We ran DFT (PBE) on Ti₂Ba₂Se₃Te₃ (P6̄m2, No. 187) and found that its theoretical density is 5.538 g/cm³, its mean NN distance is 2.861 angstrom, its unit cell dimension a is 7.406 angstrom, its unit-cell edge length c is 6.249 angstrom and its average distance from the Ti site to its 8 nearest neighbors is 2.790 angstrom.
When Cd₃Nb (Pm3̄m, No. 221) is calculated with DFT (PBEsol), the bulk modulus is 115 GPa.
When AlGaIn₂O₆ (Cm, No. 8) (+2.4% strain applied along the [100] axis) is calculated with MACE-MPA-0 (machine-learned potential), the average volume per atom is 12.1 A^3/atom.
When AlGa₃N₂P₂ (P3m1, No. 156) is calculated with DFT (PBE), the average volume per atom is 16.1 A^3/atom.
When Ge₃Si₃N₈ (P6̄, No. 174) (+1% strain applied along the [0001] axis) is calculated with DFT (PBEsol), the strain energy per atom is 1.444 meV/atom and the uniaxial stress (+ tensile, − compressive) is 4.195 GPa.
We ran PBE+D3(BJ) on AlB₃N₄ (Imm2, No. 44) (at 0.5 GPa) and found that its average volume per atom is 9.7 A^3/atom.
When silver copper sulfide (AgCuS) (P4/nmm, No. 129) ((100)-plane biaxial strain: +3.6%) is calculated with PET-MAD-S 1.6 (machine-learned potential), the strain energy per atom is 12.42 meV/atom and the average of the two in-plane principal stresses (tension taken as positive) is 3.254 GPa.
When LiLaO2 (P4/mmm) is calculated with PBE+D3(BJ), the frequency of the lowest Γ-point optical mode (negative values denote imaginary frequencies) is -239.3 cm-1.